1. 4H-SiC, carbon self-interstitial complexed with a vanadium-on-silicon substitution, 4H polytype, charge +1, spin 1, on the quasi-cubic site of Si, about C3v symmetry, nucleus: Si with 4 C at 1.85 to 1.96 Å and 1 V at 2.58 Å, 2.58 Å from the atom with the most spin, mean of 3 alike: HSE06 hybrid DFT (remark: the ground state is unsure; the isotropic part lacks core polarization) isotropic ²⁹Si hyperfine coupling a -10.2 MHz, axial ²⁹Si hyperfine coupling b (A∥ = a + 2b) -1.52 MHz
2. diamond cubic Si [Fd-3m], Au on Si's site next to In on Si's site, charge +1, spin 1/2, about Cs symmetry, nucleus: Si with 4 Si at 2.35 to 2.36 Å, 3.76 Å from the atom with the most spin: PBEsol on HSE06 geometries (remark: the isotropic part lacks core polarization) isotropic ²⁹Si hyperfine coupling a -8.40 MHz, axial ²⁹Si hyperfine coupling b (A∥ = a + 2b) -2.75 MHz